the reaction BHCl2* → BHCl* + Cl* on Rh(111) / rev-vdW-DF2 (remark: further bonds break past the saddle) / r(Cl···B) of the scissile bond in the transition structure: 2.20 Å / absolute value of the transition-state imaginary frequency, frozen slab: 169 cm-1 / transition-state net Bader charge of the adsorbate: -0.26 e / ΔZPE‡ (forward): -0.02 eV
elementary step BCl₂* + * → BCl* + Cl* on W(110) / rev-vdW-DF2 / r(Cl···B) of the scissile bond in the transition structure: 2.23 Å / absolute value of the transition-state imaginary frequency, frozen slab: 161 cm-1 / transition-state net Bader charge of the adsorbate: -0.98 e / ΔZPE‡ (forward): -0.02 eV
the reaction BCl2* → BCl* + Cl* on Mo(110) precovered with 23.2 B per nm², 1.12 nm² cell / rev-vdW-DF2 / r(Cl···B) of the scissile bond in the transition structure: 2.31 Å / absolute value of the transition-state imaginary frequency, frozen slab: 168 cm-1 / transition-state net Bader charge of the adsorbate: -0.45 e / ΔZPE‡ (forward): -0.02 eV